crystal, space group, system, functional, remark, result
Cu, "Fm-3m, no. 225", "H-S pair (interstitial H and S on Cu's site), cell with 108 lattice sites, defect–defect distance 4.00 Å, 1 bridging host atom, H 6-fold coordinated to Cu", DFT-r2SCAN, -, change in relaxation volume upon pair formation 0.0 Å^3; maximum host-atom displacement 0.05 Å; Bader charge on H -0.28 e; minimum H-Cu distance 1.82 Å; Bader charge on S -0.75 e; minimum S-Cu distance 2.52 Å
amorphous MoO3 slab model of molybdenum native oxide with 4.1 OH/nm² compared to an amorphous SiO2 slab with 4.1 OH/nm², -, "initial uptake of (benzene)(1,3-cyclohexadiene)ruthenium with no inhibitor, precursor pressure of 10 Pa", transition-state theory on rev-vdW-DF2//r2SCAN+rVV10 (no better than guessing on published processes), "this method missed its lab check on sticking probabilities; first steps on ideal surfaces, not a film's selectivity; one patch of a glass that a learned potential made; the limits are for a further step that takes 1 s or no time; the slab has a lower form; this approach missed its lab check on selectivity; uptake on SiO2 may be too low; uptake on oxidised Mo is rough", lower bound of log10 of the oxidized-Mo-to-SiO2 uptake-rate ratio at 150 °C -5.1; lower bound of log10 of the oxidized-Mo-to-SiO2 uptake-rate ratio at 250 °C -4.2; lower bound of log10 of the oxidized-Mo-to-SiO2 uptake-rate ratio at 350 °C -4.8; upper bound on log10(rox-Mo/r_SiO2) at 150 °C 6.0; upper bound on log10(rox-Mo/r_SiO2) at 250 °C 2.5; upper bound on log10(rox-Mo/r_SiO2) at 350 °C 4.3
neutral Li atom interacting with a neutral Y atom in vacuum, -, "lowest state identified, spin-unrestricted SCF", scalar-relativistic MP2, unlike r2SCAN's, net unpaired electron count at an internuclear distance of 0.4 Å 2
low-density amorphous InGaZnO4 (5.24 g/cm³), -, "Zn atom (bonded to 3 O; to 4 O without the defect; 2.39 Å from the defect) at an O vacancy holding one H (charge -1; as H on metal; the missing O was bonded to 2 Ga and 1 Zn; nearest metals Ga at 1.8 Å, Ga at 1.9 Å, Zn at 2.4 Å, Zn at 3.1 Å and Zn at 3.3 Å)", DFT-r2SCAN, "not checked against measurements; a learned potential made the glass; metals trap two of the electrons, and in HSE06 such forms are almost never as stable as charge +1; without the cell's charged background, about 0.2 eV higher per unit of positive charge; with the core hole its sign may differ", "initial-state zinc 1s core-electron binding energy minus its mean value in the film without defects 0.76 eV; Zn 1s BE shift (initial state only, same atom, defective minus pristine) 1.03 eV"
amorphous Ga-Zn oxide (Ga:Zn = 1:1), -, "Ga atom (bonded to 4 O; 3.15 Å from the defect) at an O vacancy (charge +2; the missing O was bonded to 1 Ga and 3 Zn; nearest metals Zn at 2.0 Å, Zn at 2.3 Å, Zn at 2.5 Å, Ga at 3.2 Å and Ga at 3.2 Å)", DFT-r2SCAN, "such values missed their lab check; a learned potential made the glass; includes a lasting rearrangement of the glass; the sign means little, as η is near 1", gallium-71 quadrupolar coupling C_Q 17.5 MHz; electric field gradient asymmetry parameter 0.93
O at the coincidence-site interface formed by Ru(0001) and WC-structure TaN(0001) with N termination, -, "lowest-energy interstitial position, area per solute 1.01 nm², commensurate at 16:13 surface cells, twist angle of 13.9°, in-plane strains of 2.2% and 2.2% in TaN", DFT-r2SCAN, "not checked against measurements; an idealized interface, with no sites tried inside the TaN", segregation energy with respect to the interstitial solute in bulk Ru (negative if bound) -0.58 eV
the gas-phase reaction Si(nPr)Cl3 + NH3 → Si(nPr)Cl2(NH2) + HCl, -, -, ωB97M-V//PBE0-D3(BJ), -, enthalpy of reaction at 298 K 26.9 kJ/mol; Gibbs free energy change of the reaction at 298 K and 1 bar 26 kJ/mol; Gibbs free energy change of the reaction at 500 K and 1 bar 24 kJ/mol; Gibbs free energy change of the reaction at 700 K and 1 bar 22 kJ/mol
ordered In0.125Al0.875N, "Cm, no. 8", "substitutional Y on the In site (Y(In)), alloy with ordered site occupancies", r2SCAN with HSE06 band edges, -, highest stable charge state 1 e; lowest value of q among the stable charge states 0.00 e
alpha-quartz SiO2, -, "interstitial Ag atom (Ag(i)), charge 0, spin 1/2, about C2 symmetry, nucleus: O with 2 Si at 1.61 Å, 3.38 Å from the atom with the most spin, mean of 2 alike", r2SCAN on HSE06 geometries, this charge is never the stable one; in a test radical the isotropic part was over 25% off the all-electron value, ¹⁷O Fermi contact term -9.58 MHz; anisotropic ¹⁷O hyperfine coupling constant b (A∥ = a + 2b) -0.99 MHz
gas-phase oxidative addition Rh(MeCp) + NH3 → RhH(MeCp)(NH2), -, -, ωB97X-D3(BJ), -, standard entropy of activation at 298 K (p° = 1 bar) on the triplet surface with respect to infinitely separated reactants -142.5 J/(mol K); ZPE(TS) − ZPE(separated reactants) for the triplet channel -5.7 kJ/mol
wurtzite-structure ZnO with 4.17% cation-site occupancy by indium and 2.08% charge-compensating metal-site vacancies, -, "σ = 0, monodomain, single SQS configuration, Zn45In2O48", DFT-r2SCAN, not checked against measurements, "33 component of the piezoelectric stress tensor e 1.93 C/m²; 31 component of the piezoelectric stress tensor e -0.52 C/m²; 15 component of the piezoelectric stress tensor e -0.49 C/m²; effective thin-film piezoelectric coefficient e31,f -1.68 C/m²"
gaseous Pt(guan)2, -, "guan: N,N'-diisopropyl-2-dimethylamidoguanidinato", PBE0-D3(BJ), -, "minimum Pt-N distance from the central atom to a ligand 2.052 Å; longest Pt-N bond length, centre to ligand 2.062 Å; central Pt atomic charge from intrinsic atomic orbitals 0.60 e; net atomic charge of the central platinum atom by Bader partitioning 0.68 e"
the gas-phase reaction Te(NMe2) → Te + NMe2, -, -, ωB97M-V//PBE0-D3(BJ), not checked against measurements; spin-orbit coupling is treated only roughly, BDE at 298 K 181.6 kJ/mol; Gibbs free energy change of the reaction at 298 K and 1 bar 143 kJ/mol; Gibbs free energy change of the reaction at 500 K and 1 bar 116 kJ/mol; Gibbs free energy change of the reaction at 700 K and 1 bar 89 kJ/mol
"ZrCl4/hydroxylated bixbyite Y2O3(111), bridging OH density 3.1 nm⁻²", -, "intact molecule, surface coverage 0.52 nm^-2", RPBE-D3//r2SCAN+rVV10, "not checked against measurements; at best metastable, as a reacted form is lower in r2SCAN+rVV10; a bond of the surface opens", "electronic adsorption energy ΔE_ads, exothermic negative -2.76 eV"
3-atom Bi nucleus on a Co(0001) substrate, -, "minimum-energy configuration found, non-reacted with the surface", r2SCAN+rVV10, "this method missed its lab check; a larger cell may hold a lower, longer shape", "energy gain per atom on clustering of isolated adatoms (positive if clustering is favourable) 0.11 eV; adatom detachment energy (one atom, final state an isolated adatom) 0.16 eV; E_bind per atom, free-atom reference (positive = stable) 3.69 eV"
"H-transfer step from adsorbed CHCHCCHCHC to the Ni(111) surface, CHCHCCHCHC* → CCHCHCCHC* + H*", -, -, RPBE//rev-vdW-DF2, -, "intrinsic activation energy of the surface step, from the adsorbed reactant 0.54 eV"
single Al adatom on free-standing pristine monolayer h-BN under 2% biaxial tensile strain, -, -, HSE06+rVV10 on r2SCAN+rVV10 geometries, not checked against measurements, energy barrier for passing through the monolayer from the landing site 5.82 eV
polar Pca2₁ phase of Hf0.5Zr0.5O2 with 6.25 cat.% La and compensating vacancies on 1.56% of O sites, -, "(001) layer strained biaxially by -1%, random alloy modelled by a single Hf15Zr15La2O63 SQS, no domain walls, long axis as 1 and polarization direction as 3, fluorite taken as the nonpolar reference", r2SCAN+rVV10, -, clamped-ion piezoelectric constant e33 0.62 C/m²; e33 (internal-strain contribution) -1.87 C/m²; unrelaxed-ion elastic constant C33 430 GPa
"amorphous mixed oxide of indium, gallium and zinc in the atomic proportions 3:1:1", -, "O atom (neighbours In at 2.07 Å (which has 3 O), Zn at 2.09 Å (4 O), In at 2.12 Å (5 O), In at 2.23 Å (6 O); 3.03 Å from the defect) at an O vacancy (charge +1; the missing O was bonded to 2 In and 1 Zn; nearest metals In at 1.5 Å, In at 2.5 Å, Zn at 2.7 Å, Ga at 3.2 Å and In at 3.5 Å)", LAK on r2SCAN geometries, a learned potential made the glass; this form is never the stable one in HSE06, spin-up minus spin-down s-electron count in the atomic PAW sphere 0.006 electrons; p-orbital spin population in the atom's PAW sphere 0.075 electrons
"Al2O3 (amorphous, 7.2 surface OH per nm²)", -, "surface Al atom (bonded to 4 O, and to F of the adsorbate; 1.1 Å below the adsorbate-free surface's top heavy atom) beside reacted HF (split into F (on Al) and H (on O)), areal coverage of 0.90 per square nanometer", r2SCAN+rVV10, "one small patch, and a learned potential made the glass; the surface is metastable, as it has a lower form; other products may be lower", shortest Al-O bond distance 1.78 Å; Al-O bond length (max) 2.01 Å; Al–F(ads) bond length 1.71 Å
gaseous BH2, -, -, PBE0-D3(BJ), -, "d(B-H), centre to ligand 1.191 Å; central B atomic charge from intrinsic atomic orbitals -0.07 e; net atomic charge of the central boron atom by Bader partitioning 1.27 e"
gas-phase reaction LiF → Li + F, -, -, PBE0-D3(BJ), -, "reactant Li-F distance to the leaving group 1.568 Å; summed Wiberg-Mayer bond order to the departing ligand 0.18; relaxed force constant of the dissociating bond 246 N/m; total Bader charge of the departing ligand in the reactant complex -0.92 e; vertical bond dissociation energy, electronic energy only 547 kJ/mol"
reaction Sc(CH3)Br2* + H* → ScBr2* + CH4* on the Al/Sc-terminated Al3Sc(111) surface, -, -, r2SCAN+rVV10//rev-vdW-DF2, "the same calculation in rev-vdW-DF2 missed its lab check; the saddle is only one stage's, and another may be higher; DFT didn't follow the whole path", barrier height from the separately adsorbed reactants 0.89 eV
SiMe3Cl adsorbed on bare monoclinic WO3(001), -, "intact molecule, surface coverage 0.92 nm^-2", r2SCAN+rVV10, -, net Bader charge of the adsorbate 0.09 e; shift in the local vacuum level above the surface upon adsorption -0.92 eV
diamond cubic Si, -, "complex of an interstitial C atom and a Sb substitutional (C(i)–Sb(Si)), charge +2, spin 1/2, about Cs symmetry, nucleus: Si with 4 Si at 2.33 to 2.36 Å, 3.36 Å from the atom with the most spin, mean of 2 alike", PBEsol on HSE06 geometries, another electronic state than HSE06's, Voronoi spin population of the atom 0.018 electrons
amorphous Si3N4 with 4.3 NH2 and 4.3 NH per nm², -, "reaction Si(OH)(OtBu)3 → C12H27O4Si* + H* (by O-H scission, opening one of the surface's Si-N bonds; Si(OH)(OtBu)3 = tris(tert-butoxy)(hydroxy)silane), 1.16 nm² cell", HSE06-D3(BJ)//r2SCAN+rVV10, r2SCAN+rVV10 missed its lab check on barriers; a lower path may exist; crowded by its periodic images; its edge-sharing tetrahedra may be unusually reactive; one patch of a glass that a learned potential made; the slab has a lower form, activation energy from the adsorbed state 0.98 eV; ETS relative to the separated reactants -0.60 eV
La3Pd4Zn4, "Immm, no. 71", "crystal structure from r²SCAN, cell edges a, b, c in order of increasing length", HSE06 + Boltzmann transport with a constant mean free path, the same calculation in r2SCAN missed its lab check, initial slope dρ_H/dB of the ordinary Hall resistivity for B ∥ a at 295 K (negative if electron-like) -2.75 ×10⁻¹⁰ m³/C; ordinary Hall coefficient for B ∥ b and ωcτ ≪ 1 at 295 K (RH < 0 for electrons) -0.044 ×10⁻¹⁰ m³/C; ordinary weak-field Hall coefficient at 295 K with the field along the c axis (negative for electron-like carriers) -1.42 ×10⁻¹⁰ m³/C; direction-averaged ordinary low-field Hall coefficient RH at 295 K (negative for electrons) -1.41 ×10⁻¹⁰ m³/C
silicon nitride cluster model Si(NH2)2F-N(SiH3)2 in the second intermediate state of its Si–N bond-breaking reaction with H3PO4 in water, -, "3 further explicit waters, etchant at 1 mol/L, associative path; at this point: adduct", B3LYP-D4/C-PCM, -, Si–N distance to the leaving group 1.729 Å; d(Si–O) of the new bond 1.648 Å; angle between the newly bound group and the leaving group at the reaction center 113 deg
"single Pd atom on a pristine 2D InSe sheet, one monolayer thick and freestanding", -, "adsorption geometry, 64-atom sheet under periodic boundary conditions", HSE06+rVV10 on r2SCAN+rVV10 geometries, -, highest occupied level relative to vacuum on the atom side -6.42 eV; E_LUMO − E_vac (atom side) -4.19 eV
S-for-Al substitution at the coincidence-site-lattice interface of NiAl(110) with O-terminated α-quartz SiO2(0001), -, "solute coverage 1 atom per 1.74 nm², 15:8 coincidence cell, 30° rotation, SiO2 strained 2.9% and 0.8%", DFT-PBEsol, "not checked against measurements; an idealized interface, with no sites tried inside the SiO2; the partner has distorted; a lower, rearranged form isn't counted; the solute relaxes over 1 Å off that site", energy change on moving the solute from a substitutional site in bulk NiAl to the most stable segregation site -2.07 eV
bare TiN(100) surface, -, "F atom (in C2F3O2; bonded to C; one of 3 alike) of reacted CF3COOH (split into C2F3O2 (on Ti) and H (on N)), areal coverage of 0.86 per square nanometer", r2SCAN+rVV10, other products may be lower, F–C bond length 1.33 Å; z coordinate relative to the highest non-hydrogen atom of the slab without adsorbate 4.7 Å
clean W(110), -, "bis(cyclopentadienyl)dihydridomolybdenum adsorbed, 1.13 nm² supercell", transition-state theory on r2SCAN+rVV10, the adsorbed molecule has a nearly broken bond, "Arrhenius activation energy Ea,des for desorption of the intact molecule, T = 250 °C 5.53 eV; log10(ν_des / s⁻¹) for desorption of the intact molecule at 250 °C 18.5; log10 k_des (k_des in s⁻¹) for desorption of the intact molecule at 150 °C -47.4; log10 k_des (k_des in s⁻¹) for desorption of the intact molecule at 250 °C -34.8; log10 k_des (k_des in s⁻¹) for desorption of the intact molecule at 350 °C -26.3; log10 k_des (k_des in s⁻¹) for desorption of the intact molecule at 450 °C -20.1"